ScRuZn₂ (space group I4/mmm)
functional: r2SCAN
R(450 nm): 57 %
R(550 nm): 51 %
R(633 nm): 45 %
R(650 nm): 45 %

Pd₆InAs (space group P4/mmm)
functional: r2SCAN
R(450 nm): 66 %
R(550 nm): 66 %
R(633 nm): 66 %
R(650 nm): 65 %